compound	system	method	remark	initial-state O 1s core-level shift (CLS) from the mean O binding energy in the defect-free film [eV]	defect-induced initial-state shift in the O 1s binding energy of the same atom [eV]
a-In-Ga-O (cation ratio In:Ga = 1:5)	O atom (bonded to 3 Ga; 3.63 Å from the defect) at interstitial H (charge -1; as a hydroxyl; nearest metals Ga at 2.5 Å, Ga at 2.5 Å, Ga at 2.6 Å, Ga at 2.6 Å and Ga at 3.0 Å)	DFT-r2SCAN	not checked against measurements; a learned potential made the glass; metals trap two of the electrons, and in HSE06 such forms are almost never as stable as charge +1; without the cell's charged background, about 0.2 eV higher per unit of positive charge; with the core hole its sign may differ	-0.38	-0.26
a-In-Zn-O (cation ratio In:Zn = 1:5)	O atom (bonded to 2 In and 2 Zn; 2.83 Å from the defect) at interstitial H (charge +1; as a hydroxyl; nearest metals Zn at 2.4 Å, Zn at 2.5 Å, Zn at 2.5 Å, Zn at 2.6 Å and Zn at 2.6 Å)	DFT-r2SCAN	not checked against measurements; a learned potential made the glass; includes a lasting rearrangement of the glass; without the cell's charged background, about 0.2 eV higher per unit of positive charge; with the core hole its sign may differ	0.04	0.14
a-In–Ga–Zn–O with cation ratio In:Ga:Zn = 4:1:1	O atom (bonded to 4 In; 3.11 Å from the defect) at an O vacancy (charge 0; the missing O was bonded to 4 In; nearest metals In at 1.8 Å, In at 2.1 Å, In at 2.2 Å, In at 2.8 Å and In at 3.5 Å)	DFT-r2SCAN	not checked against measurements; a learned potential made the glass; includes a lasting rearrangement of the glass; with the core hole its sign may differ	0.07	-0.13
a-In-Ga-O (cation ratio In:Ga = 1:2)	O atom (neighbours Ga at 1.88 Å (which has 5 O), Ga at 2.08 Å (5 O), In at 2.17 Å (5 O), In at 2.34 Å (5 O); 1.56 Å from the defect) at an O vacancy (charge +2; the missing O was bonded to 2 In and 1 Ga; nearest metals Ga at 2.0 Å, In at 2.1 Å, In at 2.5 Å, In at 3.0 Å and In at 3.2 Å)	DFT-r2SCAN	not checked against measurements; a learned potential made the glass; without the cell's charged background, about 0.2 eV higher per unit of positive charge; with the core hole its sign may differ	0.83	0.79